DFT results

HfSe3TeZr (space group P3m1), neutral selenium-site vacancy (V_Se) (site 3 of 3), 24-atom cell, from the pure elements by SevenNet-0 (machine-learned potential) (remark: doubtful: it includes the strain energy of another functional's geometry) → defect formation energy 2.55 eV
Hf3Si2 (space group P4/mbm), Zr substituting for Hf (6-fold site), 16.7% Zr by DFT (r2SCAN) → DOS near EF (about ±0.4 eV) 0.634 states/eV per atom
AsTa, (100) film, about 9 Å thick, with P for the outermost As by RPBE → DOS near EF (about ±0.2 eV) 0.563 states/eV per atom
Ba2OPbSr (space group P4/mmm), zirconium on the strontium site (Zr_Sr), under +3.6% of biaxial strain in the (001) plane, 16.7% Zr by DFT (PBE) (remark: doubtful: the moment doesn't fit the electron count, so bands are partly filled on this k-mesh) → computed E_gap (HOMO-LUMO) 0.000 eV
AlIn3N2As2 (space group P3m1) by DFT (PBE) → DOS near EF (about ±0.4 eV) 0.221 states/eV per atom
CSi3 (space group Pm) by DFT (PBEsol) → DOS near EF (about ±0.4 eV) 0.187 states/eV per atom
AlB3Cr (space group Cm), carbon on the boron site (C_B) (site 2 of 3), 1 in 18 by DFT (PBEsol) → substitutional energy 1.36 eV
α-Gd (0001), 8.7 Å film by DFT (r2SCAN) → maximum local spin moment 7.213 μB
Bi2GeTe4 (space group R3m) by r2SCAN+rVV10 → computed largest eigenvalue gap in the neighborhood of the Fermi level 0.434 eV, computed E_gap (HOMO-LUMO) 0.434 eV [lab value: Bi2GeTe4 (R-3m): band gap = 0.2 eV (0 K)]
Mg3NiF8 (space group P2/m) by DFT (PBEsol) → lattice parameter a 4.641 Å, cell length b 3.068 Å, cell parameter along the c axis 9.276 Å
CoLiNaO4Ti (space group Cm) by DFT (PBEsol) → maximum local spin moment 2.512 μB
Ge4SeTe3 (space group R3m) by DFT (r2SCAN) → average electron effective mass 0.18 m_e